Calculated properties

orthorhombic ScW3Re2B4 [Pmmm]
functional: r²SCAN
ΔH_f: -0.42 eV atom⁻¹

orthorhombic RbBiHf2O6 [Pmm2]
functional: HSEsol
computed minimum direct band gap: 5.06 eV
D_calc: 8.88 g/cc
energy relative to competing phases: 18 meV/atom

Cs2Rb2BeP2 [R-3m]
functional: r2SCAN+rVV10
magnetization M: 0.00 μ_B/atom

orthorhombic CoO2 [Pnma]
functional: r2SCAN+rVV10
magnetization M: 0.00 μ_B/atom

orthorhombic ZnWO4 [Cmcm]
functional: PBE
D_calc: 6.20 g/cc
cohesive energy E_c: 5.57 eV atom⁻¹
measured: ZnWO4 (wolframite, P2/c): density = 7.872 g/cm³ (298 K, X-ray diffraction)

tetragonal ZrNbSi [I4/mmm]
functional: r²SCAN
magnetization M: 0.00 μ_B/atom

rhombohedral Zr8H9 [R32]
functional: PBEsol
D_calc: 6.18 g/cc
D(E_F): 0.63 per eV per atom

monoclinic PbTaF7 [P21/m]
functional: HSE06
computed E_g: 6.81 eV